At the TM level, Pd3Zn in Cmmm shows an electronic DOS in a window of about ±0.2 eV centered on the Fermi energy of 0.834 states/eV per atom and an average Fermi velocity of 3.826 10⁵ m/s.

According to HSE06 hybrid DFT, CaSr3Pd in I4mm (remark: without LO-TO splitting) has a top zone-centre optical mode of 151 cm^-1.

According to DFT-LDA, MnCN2 in P-6m2 has a total magnetic moment per atom of 0.00 Bohr magnetons per atom.

According to DFT-LDA, PtPdGe2Si2 in R-3m has an electronic DOS in a window of about ±0.2 eV centered on the Fermi energy of 0.367 states/eV per atom.

At the BLYP level, CsClF2 in P63/mmc shows a heat of formation of -1.93 eV atom⁻¹.

According to GGA-PBEsol, FeCoPd in Pnma has a bulk modulus B0 of 199 GPa.

At the BLYP level, LaO3 in Cmcm shows an atomic volume of 14.3 A^3/atom.

At the PET-OMat-S (machine-learned potential) level, BaCuZnGe2 in I-4m2 shows a lowest optical phonon frequency at Γ (imaginary shown as negative) of 29.76 cm^-1.

According to r2SCAN meta-GGA, ordered In3P0.5Sb1.5Bi in Cm (+1% uniaxial strain along [001]) has an electronic DOS in a window of about ±0.4 eV centered on the Fermi energy of 0.075 states/eV per atom, an energy difference ΔE with respect to the unstrained lattice of 0.544 meV per atom and a uniaxial stress (tension positive) of 0.519 GPa.

According to WC, Ga2AlSbSe3 in Cm (remark: doubtful: the gap is so narrow that the bands may be crossed or inverted) has a computed E_gap of 0.02 eV.

According to HSE06 hybrid DFT, Ni2AgCuIn2 in P-6m2 has a computed E_gap of 0.00 eV.

At the SG4 level, La3Ir7Pd2 in R-3m shows an electronic DOS in a window of about ±0.4 eV centered on the Fermi energy of 0.831 states/eV per atom.

According to GGA-PBEsol, Cs2RbMnO4 in Imm2 (spins parallel) has a unit-cell edge length a of 6.273 Å, a unit-cell parameter b of 8.508 Å, a length of lattice vector c of 6.646 Å, a crystallographic density Dx of 4.403 g/cm³ and a mean distance to the closest neighbouring atom of 2.099 Å.

According to r2SCAN meta-GGA, Mg7CuO8 in R-3m (at 15 GPa) has a ΔV/V of -7.144 %.

According to evGW@r²SCAN, CdSc2O4 in Fd-3m (at 4 GPa) has a computed Eg^dir of 5.176 eV.

At the r2SCAN meta-GGA level, Pb2TaO4 in I4/mmm (on the lattice of Ba2TaO4) shows a mean distance to the closest neighbouring atom of 2.162 Å and an average Pb-site bond length (9 nearest neighbors) of 2.896 Å.